DFT results

At the SCAN level, SZO (SrZrO3) (R3m, #160) shows a calculated energy gap of 4.04 eV.
According to PET-OMAD-S+D3(BJ) (machine-learned potential), tin(IV) sulfide (SnS2) (Fd-3m, #227) has a Hill shear modulus of 30.28 GPa, a Young's modulus E in the Hill approximation of 74.46 GPa, a C11 of 73.62 GPa, a C12 of 32.07 GPa, a C44 of 38.97 GPa and an isotropic Poisson ratio (VRH) of 0.230.
At the PET-MAD-S 1.6 (machine-learned potential) level, Pb3S2Se (P-3m1, #164) shows a mean atomic volume of 27.7 Å^3/atom.
At the PBE level, Mn2Co4InAl (R-3m) shows a mass per unit volume of 8.126 g/cc, an average nearest-neighbor distance ⟨d_NN⟩ of 2.441 Å, a lattice parameter a of 4.118 Å, a unit-cell parameter c of 20.35 Å and a mean distance between the manganese site and the 14 closest atoms of 2.697 Å.